First-principles data

Formula & Case & Method & Remark & log10 of the ratio of the uptake rate on Cu(111) to that on SiO$_2$ at 150 °C & log10 of the ratio of the uptake rate on Cu(111) to that on SiO$_2$ at 250 °C \\
\hline
bare Cu(111) versus amorphous SiO2 with 4.1 OH per nm² & initial uptake of tetrakis(ethylmethylamido)hafnium after the inhibitor bis(dimethylamino)dimethylsilane (100 Pa; a layer with a one-molecule gap in each cell wherever it stays), precursor at 10 Pa & transition-state theory on rev-vdW-DF2//r2SCAN+rVV10 (no better than guessing on published processes) & this method missed its lab check on sticking probabilities; first steps on ideal surfaces, not a film's selectivity; one patch of a glass that a learned potential made; the slab has a lower form; this approach missed its lab check on selectivity; uptake on Cu(111) may be too high; uptake on SiO2 may be too high & 2.4 & 2.9 \\